First-principles data

* rhombohedral C5Cr2Hf2Nb (space group R3m), neutral Hf(Nb) center, 40-atom cell: PBEsol+DMFT maximum PM-phase persistent d-shell moment 1.176 μ_B, largest instantaneous d-electron local moment 2.211 μ_B
* triclinic NiO10Se2V2 (space group P-1): PBEsol+DMFT maximum PM-phase persistent d-shell moment 1.776 μ_B, largest instantaneous d-electron local moment 1.848 μ_B
* trigonal Co5Ni6Pt3 (space group P3m1): PBEsol+DMFT maximum PM-phase persistent d-shell moment 1.267 μ_B, largest instantaneous d-electron local moment 1.776 μ_B
* Fe11Si5 (space group Pm-3m), Sb substituting for Si (site 2 of 3), 1 in 10: PBEsol+DMFT maximum PM-phase persistent d-shell moment 2.371 μ_B, largest instantaneous d-electron local moment 2.622 μ_B
* tetragonal HfSi2Ti2 (space group P4/mbm): PBEsol+DMFT maximum PM-phase persistent d-shell moment 0.111 μ_B, largest instantaneous d-electron local moment 1.632 μ_B, QP mass enhancement 1.107
* Zr6VSb2 (space group P31m): PBEsol+DMFT maximum PM-phase persistent d-shell moment 0.283 μ_B, largest instantaneous d-electron local moment 1.926 μ_B
* hexagonal AsGeLa2Ni2 (space group P-6m2), Ca(La) center, 1 in 8: PBEsol+DMFT maximum PM-phase persistent d-shell moment 0.091 μ_B, largest instantaneous d-electron local moment 1.017 μ_B
* rhombohedral Co3FeNi3Pt (space group R-3m): PBEsol+DMFT maximum PM-phase persistent d-shell moment 2.627 μ_B, largest instantaneous d-electron local moment 2.820 μ_B
* trigonal Fe2NbO9Sr3 (space group P-3m1), neutral Nb(Sr) center (site 2 of 2), 45-atom cell: PBEsol+DMFT maximum PM-phase persistent d-shell moment 4.640 μ_B, largest instantaneous d-electron local moment 4.673 μ_B
* monoclinic AlNb2Ru2 (space group C2/m): PBEsol+DMFT maximum PM-phase persistent d-shell moment 0.116 μ_B, largest instantaneous d-electron local moment 1.725 μ_B, QP mass enhancement 1.127
* monoclinic Ba2S4V (space group P21/m), neutral Vac(Ba) center (11-fold site), 28-atom cell: PBEsol+DMFT maximum PM-phase persistent d-shell moment 1.025 μ_B, largest instantaneous d-electron local moment 1.851 μ_B
* bilayer nickelate La3Ni2O6: PBEsol+DMFT maximum PM-phase persistent d-shell moment 1.415 μ_B, largest instantaneous d-electron local moment 1.618 μ_B
* hexagonal AlC2Ta2Ti (space group P63/mmc), Si(Al) center, 1 in 8: PBEsol+DMFT maximum PM-phase persistent d-shell moment 0.039 μ_B, largest instantaneous d-electron local moment 1.523 μ_B
* chalcopyrite As2SiZn (space group I-42d), Ni(Zn) center, 1 in 8: PBEsol+DMFT maximum PM-phase persistent d-shell moment 0.463 μ_B, largest instantaneous d-electron local moment 1.022 μ_B
* tetragonal CoPd2 (space group I4/mmm), (0 0 1) face, 16.6 Å film: PBEsol+DMFT maximum PM-phase persistent d-shell moment 1.894 μ_B, largest instantaneous d-electron local moment 2.007 μ_B
* Ni5Si (space group P-62m): PBEsol+DMFT maximum PM-phase persistent d-shell moment 0.155 μ_B, largest instantaneous d-electron local moment 1.015 μ_B
* tetragonal Al2Ir3Mn (space group P4/mmm), Ga(Al) center, 1 in 8: PBEsol+DMFT maximum PM-phase persistent d-shell moment 3.780 μ_B, largest instantaneous d-electron local moment 3.911 μ_B
* orthorhombic Pt5Ti (space group Cmmm): PBEsol+DMFT maximum PM-phase persistent d-shell moment 0.059 μ_B, largest instantaneous d-electron local moment 1.545 μ_B, QP mass enhancement 1.016
* rhombohedral LiO6Ti3 (space group R3): PBEsol+DMFT maximum PM-phase persistent d-shell moment 0.224 μ_B, largest instantaneous d-electron local moment 1.225 μ_B
* ScRh3B4 (space group P63/m): PBEsol+DMFT maximum PM-phase persistent d-shell moment 0.000 μ_B, largest instantaneous d-electron local moment 1.266 μ_B
* triclinic Fe4Ni2Pd (space group P-1): PBEsol+DMFT maximum PM-phase persistent d-shell moment 2.273 μ_B, largest instantaneous d-electron local moment 2.622 μ_B
* Mn2SbVO6 (space group P21/c), (010) surface, 5.4 Å film: PBEsol+DMFT (remark: not the ground state) maximum PM-phase persistent d-shell moment 4.836 μ_B, largest instantaneous d-electron local moment 4.853 μ_B
* half-Heusler GePtTi (space group F-43m), vanadium incorporated on the Ge sublattice, 25% V: PBEsol+DMFT maximum PM-phase persistent d-shell moment 1.920 μ_B, largest instantaneous d-electron local moment 2.531 μ_B
* rhombohedral Al6C3N2 (space group R-3m), Cr(Al) center (next to 3 C), 1 in 18: PBEsol+DMFT maximum PM-phase persistent d-shell moment 1.935 μ_B, largest instantaneous d-electron local moment 2.440 μ_B
* cubic AlCrFeHf (space group F-43m): PBEsol+DMFT maximum PM-phase persistent d-shell moment 2.834 μ_B, largest instantaneous d-electron local moment 3.192 μ_B
* TaVRuAl (space group F-43m), (110) surface, 4.4 Å film: PBEsol+DMFT maximum PM-phase persistent d-shell moment 2.271 μ_B, largest instantaneous d-electron local moment 2.781 μ_B
* triclinic F2MgMn2O8P2 (space group P-1), neutral V(O) center (site 4 of 4), 30-atom cell: PBEsol+DMFT maximum PM-phase persistent d-shell moment 4.554 μ_B, largest instantaneous d-electron local moment 4.606 μ_B
* orthorhombic B4Ti3 (space group Immm), Br(B) center (3-fold site), 12.5% Br: PBEsol+DMFT maximum PM-phase persistent d-shell moment 0.042 μ_B, largest instantaneous d-electron local moment 1.595 μ_B
* tetragonal AgNRhSr2 (space group P4/mmm): PBEsol+DMFT maximum PM-phase persistent d-shell moment 0.066 μ_B, largest instantaneous d-electron local moment 1.153 μ_B, QP mass enhancement 1.049
* Ni5AlSe2 (space group I4/mmm), sheet, 3 layers: PBEsol+DMFT maximum PM-phase persistent d-shell moment 0.088 μ_B, largest instantaneous d-electron local moment 1.023 μ_B, QP mass enhancement 1.383
* FeGe2MnY, thin (100)-oriented layer, about 8 Å thick: PBEsol+DMFT maximum PM-phase persistent d-shell moment 3.102 μ_B, largest instantaneous d-electron local moment 3.333 μ_B
* hexagonal B2Co3Sr (space group P6/mmm): PBEsol+DMFT maximum PM-phase persistent d-shell moment 0.158 μ_B, largest instantaneous d-electron local moment 1.381 μ_B